KIn5S8 (space group C2/m) was studied in DFT-r2SCAN, where its V/N equals 24.0 Å^3/atom.
Within DFT-r2SCAN, Rb2FeAl3 (space group P-1) is found to have a total magnetic moment per atom of 0.00 μ_B/atom.